Calculations on a (100)-oriented CaC2-type LuC2 surface (film 5.3 angstroms in thickness) with SevenNet-0 (machine-learned potential) yield a surface energy γ of 1.0 J m⁻². Calculations on a (11-20)-oriented ordered InP0.5As0.5 surface (R3m) (film 4.3 angstroms in thickness) with SevenNet-l3i5+D3(BJ) (machine-learned potential) yield a surface energy γ of 0.6 J m⁻².